crystal	case	functional	remark	result
tetragonal-phase (P4mm) PbTiO3(001) with RuO2-terminated SrRuO3(001) top and bottom contacts shorted together	17 cation planes thick, ending in PbO, cubic perovskite SrRuO3 strained to fit the film, abrupt single-domain model, with Ba in place of all the outermost cations at its top interface, at the bottom electrode	PBEsol on r2SCAN+rVV10 geometries	the same calculation in r2SCAN+rVV10 missed its lab check; carriers spilled into the film in r2SCAN+rVV10, so barriers and fields reflect a pinned band edge, not the interface; sensitive to spin; a band edge is near the Fermi level in r2SCAN+rVV10, so carriers may spill into the film; includes any change in the interface's bonding	ΔΦ_B for electrons (P away from electrode − P toward electrode) 0.92 eV
Mo/o-Hf0.5Zr0.5O2/Mo stack in short circuit ((001)-oriented Pca2_1 film, (110)-oriented metal)	8 cation planes thick, ordered alloy, at +2% biaxial strain, bcc Mo strained to fit the film, abrupt single-domain model, polarization counted from cubic fluorite	LDA on r2SCAN+rVV10 geometries	the same calculation in r2SCAN+rVV10 missed its lab check; includes any change in the interface's bonding	ΔΦ_B for electrons (P away from electrode − P toward electrode) 0.09 eV
short-circuited Hf(0001)/wurtzite Al0.67Sc0.33N(0001)/Hf(0001) capacitor	8 cation planes thick, ordered alloy with zigzag chains of the rarer cation, hcp Hf strained to fit the film, single domain	PBEsol with a finer k-mesh on r2SCAN+rVV10 geometries	the same calculation in r2SCAN+rVV10 missed its lab check; an interface reacted; a band edge is near the Fermi level in r2SCAN+rVV10, so carriers may spill into the film; includes any change in the interface's bonding	ΔΦ_B for electrons (P away from electrode − P toward electrode) -0.66 eV
tetragonal-phase (P4mm) PbTiO3(001) with SrO-terminated SrIrO3(001) top and bottom contacts shorted together	17 cation planes thick, ending in TiO2, cubic perovskite SrIrO3 strained to fit the film, abrupt single-domain model	PBEsol with a finer k-mesh on r2SCAN+rVV10 geometries	the same calculation in r2SCAN+rVV10 missed its lab check; carriers spilled into the film in r2SCAN+rVV10, so barriers and fields reflect a pinned band edge, not the interface; includes any change in the interface's bonding	ΔΦ_B for electrons (P away from electrode − P toward electrode) 1.20 eV
a shorted capacitor of wurtzite GaN (0001) between Rh(111) electrodes	8 cation planes thick, fcc Rh strained to fit the film, abrupt single-domain model	r2SCAN+rVV10	this method missed its lab check; includes any change in the interface's bonding	ΔΦ_B for electrons (P away from electrode − P toward electrode) -0.17 eV; electron barrier change ΔΦ_n upon switching, scaled to the thick-film limit (polarization away from the electrode minus toward it) -0.17 eV; screening length λ_eff -0.006 angstrom
a shorted capacitor of tetragonal (P4mm) BaTiO3 (001) between RuO2-ended SrRuO3(001) electrodes	17 cation planes thick, ending in BaO, at -2% biaxial strain, cubic perovskite SrRuO3 strained to fit the film, abrupt single-domain model	PBEsol on r2SCAN+rVV10 geometries	the same calculation in r2SCAN+rVV10 missed its lab check; sensitive to spin; carriers spilled into the film in r2SCAN+rVV10, so barriers and fields reflect a pinned band edge, not the interface; includes any change in the interface's bonding	ΔΦ_B for electrons (P away from electrode − P toward electrode) 1.16 eV
wurtzite-type AlN(0001) layer contacted on both sides by grounded VN(110) electrodes	8 cation planes thick, rock-salt VN strained to fit the film, abrupt single-domain model	PBEsol on r2SCAN+rVV10 geometries	the same calculation in r2SCAN+rVV10 missed its lab check; the electrode is strained by up to 7.3%; an electrode reconstructed; includes any change in the interface's bonding	ΔΦ_B for electrons (P away from electrode − P toward electrode) 0.44 eV
shorted capacitor of polar (Pca21) Hf0.5Zr0.5O2 (001) on Ti-ended TiN(111) and under W(110)	8 cation planes thick, ordered alloy, rock-salt TiN and bcc W strained to fit the film, abrupt single-domain model, polarization counted from cubic fluorite, at the bottom electrode	TASK on r2SCAN+rVV10 geometries	the same calculation in r2SCAN+rVV10 missed its lab check; includes any change in the interface's bonding	ΔΦ_B for electrons (P away from electrode − P toward electrode) 0.75 eV
tetragonal (P4mm) PbZr0.5Ti0.5O3(001) sandwiched between short-circuited Pt(001) electrodes	17 cation planes thick, ending in (Zr,Ti)O2, ordered alloy, fcc Pt strained to fit the film, abrupt single-domain model	r2SCAN+rVV10	this method missed its lab check; includes any change in the interface's bonding	ΔΦ_B for electrons (P away from electrode − P toward electrode) 0.42 eV; electron barrier change ΔΦ_n upon switching, scaled to the thick-film limit (polarization away from the electrode minus toward it) 0.43 eV; screening length λ_eff 0.023 angstrom
Ru/o-Hf0.5Zr0.5O2/Ru stack in short circuit ((111)-oriented Pca2_1 film, (0001)-oriented metal)	6 cation planes thick, ordered alloy, hcp Ru strained to fit the film, abrupt single-domain model, polarization counted from cubic fluorite, with 1/2 O removed and 1/2 F added for each outermost cation at its top interface, at the bottom electrode	RPBE on r2SCAN+rVV10 geometries	the same calculation in r2SCAN+rVV10 missed its lab check; includes any change in the interface's bonding	ΔΦ_B for electrons (P away from electrode − P toward electrode) -0.24 eV
polar o-phase (Pca21) ZrO2(001) capacitor with NiO2-terminated LaNiO3(001) top and bottom electrodes shorted together	8 cation planes thick, cubic perovskite LaNiO3 strained to fit the film, abrupt single-domain model, polarization counted from cubic fluorite	spin-polarized r2SCAN+rVV10 on geometries relaxed without spin	the same calculation in r2SCAN+rVV10 missed its lab check; the electrode is strained by up to 5.7%; an electrode reconstructed; carriers spilled into the film in r2SCAN+rVV10, so barriers and fields reflect a pinned band edge, not the interface; includes any change in the interface's bonding	ΔΦ_B for electrons (P away from electrode − P toward electrode) 0.32 eV
short-circuited Pt(111)/wurtzite Al0.67Sc0.33N(0001)/Pt(111) capacitor	8 cation planes thick, ordered alloy with zigzag chains of the rarer cation, fcc Pt strained to fit the film, abrupt single-domain model, with 1/3 H added for each outermost cation at its top interface, at the bottom electrode	RPBE on r2SCAN+rVV10 geometries	the same calculation in r2SCAN+rVV10 missed its lab check; includes any change in the interface's bonding	ΔΦ_B for electrons (P away from electrode − P toward electrode) -0.28 eV
tetragonal P4mm KNbO3(001) slab between two TiN(001) contacts held at the same potential	17 cation planes thick, ending in NbO2, rock-salt TiN strained to fit the film, abrupt single-domain model	RPBE on r2SCAN+rVV10 geometries	the same calculation in r2SCAN+rVV10 missed its lab check; the electrode is strained by up to 6.0%; sensitive to the k-mesh; carriers spilled into the film in r2SCAN+rVV10, so barriers and fields reflect a pinned band edge, not the interface; includes any change in the interface's bonding	ΔΦ_B for electrons (P away from electrode − P toward electrode) 0.03 eV
short-circuited Cu(111)/wurtzite GaN(0001)/Cu(111) capacitor	8 cation planes thick, fcc Cu strained to fit the film, abrupt single-domain model	LDA on r2SCAN+rVV10 geometries	the same calculation in r2SCAN+rVV10 missed its lab check; includes any change in the interface's bonding	ΔΦ_B for electrons (P away from electrode − P toward electrode) -0.06 eV
a shorted capacitor of wurtzite AlN (0001) between W(110) electrodes	10 cation planes thick, bcc W strained to fit the film, abrupt single-domain model	PBEsol with a finer k-mesh on r2SCAN+rVV10 geometries	the same calculation in r2SCAN+rVV10 missed its lab check; includes any change in the interface's bonding	ΔΦ_B for electrons (P away from electrode − P toward electrode) -0.75 eV
a shorted capacitor of wurtzite Al0.67Sc0.33N (0001) between Ta(110) electrodes	8 cation planes thick, ordered alloy with zigzag chains of the rarer cation, bcc Ta strained to fit the film, single domain	TASK on r2SCAN+rVV10 geometries	the same calculation in r2SCAN+rVV10 missed its lab check; the electrode is strained by up to 5.2%; an interface reacted; includes any change in the interface's bonding	ΔΦ_B for electrons (P away from electrode − P toward electrode) -0.15 eV
tetragonal-phase (P4mm) KNbO3(001) with SrO-terminated SrMoO3(001) top and bottom contacts shorted together	17 cation planes thick, ending in NbO2, cubic perovskite SrMoO3 strained to fit the film, abrupt single-domain model	LDA on r2SCAN+rVV10 geometries	the same calculation in r2SCAN+rVV10 missed its lab check; sensitive to the k-mesh; carriers spilled into the film in r2SCAN+rVV10, so barriers and fields reflect a pinned band edge, not the interface; rough, as the potential in the film isn't linear; includes any change in the interface's bonding	ΔΦ_B for electrons (P away from electrode − P toward electrode) 0.01 eV
ferroelectric Pca2_1 ZrO2(001) film sandwiched between V-terminated VN(111) electrodes under short-circuit conditions	8 cation planes thick, rock-salt VN strained to fit the film, abrupt single-domain model, polarization counted from cubic fluorite	RPBE on r2SCAN+rVV10 geometries	the same calculation in r2SCAN+rVV10 missed its lab check; the electrode is strained by up to 5.0%; includes any change in the interface's bonding	ΔΦ_B for electrons (P away from electrode − P toward electrode) -0.21 eV
a shorted capacitor of wurtzite Al0.75Y0.25N (0001) between Nb-ended NbN(111) electrodes	8 cation planes thick, ordered alloy with zigzag chains of the rarer cation, rock-salt NbN strained to fit the film, abrupt single-domain model	PBEsol with a finer k-mesh on r2SCAN+rVV10 geometries	the same calculation in r2SCAN+rVV10 missed its lab check; the electrode is strained by up to 7.4%; an electrode reconstructed; includes any change in the interface's bonding	ΔΦ_B for electrons (P away from electrode − P toward electrode) -0.28 eV
(001)-oriented tetragonal PbZr0.5Ti0.5O3 film (P4mm) sandwiched between shorted oxygen-terminated RuO2(101) electrodes	11 cation planes thick, ending in PbO, ordered alloy, rutile RuO2 strained to fit the film, single domain	PBEsol on r2SCAN+rVV10 geometries	the same calculation in r2SCAN+rVV10 missed its lab check; the electrode is strained by up to 5.5%; an interface reacted; includes any change in the interface's bonding	ΔΦ_B for electrons (P away from electrode − P toward electrode) 0.74 eV
W/o-Hf0.5Zr0.5O2/W stack in short circuit ((001)-oriented Pca2_1 film, (110)-oriented metal)	8 cation planes thick, ordered alloy, bcc W strained to fit the film, abrupt single-domain model, polarization counted from cubic fluorite, with 1/6 O added for each outermost cation at its top interface, at the top electrode	PBEsol on r2SCAN+rVV10 geometries	the same calculation in r2SCAN+rVV10 missed its lab check; includes any change in the interface's bonding	ΔΦ_B for electrons (P away from electrode − P toward electrode) -0.25 eV
short-circuited Pt(111)/wurtzite GaN(0001)/Pt(111) capacitor	8 cation planes thick, fcc Pt strained to fit the film, abrupt single-domain model	LDA on r2SCAN+rVV10 geometries	the same calculation in r2SCAN+rVV10 missed its lab check; includes any change in the interface's bonding	ΔΦ_B for electrons (P away from electrode − P toward electrode) -0.06 eV
wurtzite ZnO(0001) film sandwiched between N-terminated NbN(111) electrodes under short-circuit conditions	8 cation planes thick, rock-salt NbN strained to fit the film, abrupt single-domain model	PBEsol on r2SCAN+rVV10 geometries	the same calculation in r2SCAN+rVV10 missed its lab check; an electrode reconstructed; sensitive to the k-mesh; carriers spilled into the film in r2SCAN+rVV10, so barriers and fields reflect a pinned band edge, not the interface; includes any change in the interface's bonding	ΔΦ_B for electrons (P away from electrode − P toward electrode) -0.51 eV
wurtzite Al0.67Sc0.33N(0001) film sandwiched between Ta-terminated TaC(111) electrodes under short-circuit conditions	8 cation planes thick, ordered alloy with zigzag chains of the rarer cation, rock-salt TaC strained to fit the film, abrupt single-domain model	RPBE on r2SCAN+rVV10 geometries	the same calculation in r2SCAN+rVV10 missed its lab check; carriers spilled into the film in r2SCAN+rVV10, so barriers and fields reflect a pinned band edge, not the interface; includes any change in the interface's bonding	ΔΦ_B for electrons (P away from electrode − P toward electrode) 1.13 eV
tetragonal (P4mm) KNbO3(001) sandwiched between short-circuited Pd(001) electrodes	17 cation planes thick, ending in KO, fcc Pd strained to fit the film, abrupt single-domain model	PBEsol on r2SCAN+rVV10 geometries	the same calculation in r2SCAN+rVV10 missed its lab check; includes any change in the interface's bonding	ΔΦ_B for electrons (P away from electrode − P toward electrode) 0.67 eV
tetragonal-phase (P4mm) PbZr0.5Ti0.5O3(001) with RuO2-terminated SrRuO3(001) top and bottom contacts shorted together	17 cation planes thick, ending in PbO, ordered alloy, cubic perovskite SrRuO3 strained to fit the film, abrupt single-domain model	TASK on r2SCAN+rVV10 geometries	the same calculation in r2SCAN+rVV10 missed its lab check; sensitive to spin; includes any change in the interface's bonding	ΔΦ_B for electrons (P away from electrode − P toward electrode) 1.35 eV
ferroelectric orthorhombic (Pca2_1) Hf0.5Zr0.5O2(001) sandwiched between short-circuited Si-terminated CoSi2(001) electrodes	6 cation planes thick, ordered alloy, fluorite-type CoSi2 strained to fit the film, abrupt single-domain model, polarization counted from cubic fluorite	PBEsol on r2SCAN+rVV10 geometries	the same calculation in r2SCAN+rVV10 missed its lab check; the electrode is strained by up to 5.1%; the film is so thin that its interfaces distort its middle; includes any change in the interface's bonding	ΔΦ_B for electrons (P away from electrode − P toward electrode) 0.06 eV
(0001)-oriented wurtzite-type Al0.75Sc0.25N between Ti-terminated TiB2(0001) electrodes at zero bias	8 cation planes thick, ordered alloy with zigzag chains of the rarer cation, AlB2-type TiB2 strained to fit the film, abrupt single-domain model	PBEsol with a finer k-mesh on r2SCAN+rVV10 geometries	the same calculation in r2SCAN+rVV10 missed its lab check; the electrode is strained by up to 6.8%; includes any change in the interface's bonding	ΔΦ_B for electrons (P away from electrode − P toward electrode) -0.37 eV
MFM capacitor at 0 V (ferroelectric: Pca21 Hf0.5Zr0.5O2 (111), both electrodes: Pd (111))	6 cation planes thick, ordered alloy, fcc Pd strained to fit the film, abrupt single-domain model, polarization counted from cubic fluorite	LDA on r2SCAN+rVV10 geometries	the same calculation in r2SCAN+rVV10 missed its lab check; includes any change in the interface's bonding	ΔΦ_B for electrons (P away from electrode − P toward electrode) 0.16 eV
a shorted capacitor of wurtzite Al0.67Sc0.33N (0001) between Ti-ended TiN(111) electrodes	8 cation planes thick, ordered alloy with zigzag chains of the rarer cation, rock-salt TiN strained to fit the film, abrupt single-domain model, with 1 N added for each outermost cation at its top interface, at the bottom electrode	r2SCAN+rVV10	this method missed its lab check; the electrode is strained by up to 5.6%; an electrode reconstructed; includes any change in the interface's bonding	ΔΦ_B for electrons (P away from electrode − P toward electrode) -0.99 eV; electron barrier change ΔΦ_n upon switching, scaled to the thick-film limit (polarization away from the electrode minus toward it) -0.95 eV; screening length λ_eff -0.040 angstrom
short-circuited Zr(0001)/wurtzite Al0.67Sc0.33N(0001)/Zr(0001) capacitor	8 cation planes thick, ordered alloy with zigzag chains of the rarer cation, hcp Zr strained to fit the film, single domain	PBEsol on r2SCAN+rVV10 geometries	the same calculation in r2SCAN+rVV10 missed its lab check; an interface reacted; a band edge may be pinned at the Fermi level; includes any change in the interface's bonding	ΔΦ_B for electrons (P away from electrode − P toward electrode) -0.06 eV
tetragonal P4mm BaTiO3(001) slab between two TiC(001) contacts held at the same potential	16 cation planes thick, ending in TiO2 below and BaO above, rock-salt TiC strained to fit the film, abrupt single-domain model, at the top electrode	TASK on r2SCAN+rVV10 geometries	the same calculation in r2SCAN+rVV10 missed its lab check; the electrode is strained by up to 8.2%; sensitive to the k-mesh; carriers spilled into the film in r2SCAN+rVV10, so barriers and fields reflect a pinned band edge, not the interface; includes any change in the interface's bonding	ΔΦ_B for electrons (P away from electrode − P toward electrode) -0.57 eV